Calculated properties

We ran r2SCAN meta-GGA on the Σ83 (119)[1-10] symmetric tilt grain boundary in diamond-cubic C (remark: not checked against measurements) and found that its bulk work of separation W_sep for the same planes as the GB is 13.04 J/m².
When the Σ65 (970)[001] symmetric tilt grain boundary in bcc Ta is calculated with r2SCAN meta-GGA (remark: not checked against measurements), the bulk work of separation W_sep for the same planes as the GB is 5.32 J/m².
We ran r2SCAN meta-GGA on the (314) twin boundary in β-Sn (remark: not checked against measurements) and found that its bulk work of separation W_sep for the same planes as the GB is 0.90 J/m².
When the (21-33) twin interface in Ti (hcp) is calculated with r2SCAN meta-GGA (remark: not checked against measurements), the bulk work of separation W_sep for the same planes as the GB is 4.20 J/m².
We ran r2SCAN meta-GGA on the bcc Nb Σ57 (558)[1-10] symmetric tilt grain boundary (remark: not checked against measurements) and found that its bulk work of separation W_sep for the same planes as the GB is 5.10 J/m².
When the Σ31 (51-60) twin boundary in WC-type TaN is calculated with r2SCAN meta-GGA (remark: not checked against measurements), the bulk work of separation W_sep for the same planes as the GB is 6.42 J/m².
We ran r2SCAN meta-GGA on the (211) TB in monoclinic HfO2 (remark: not checked against measurements) and found that its bulk work of separation W_sep for the same planes as the GB is 4.29 J/m².